Simulation summary

According to PBEsol, tetragonal CoTa4Nb5 (#123) has a cell volume per atom of 16.8 Å^3/atom.

At the PBEsol level, orthorhombic In2Ir (#70) shows a cell volume per atom of 19.6 Å^3/atom.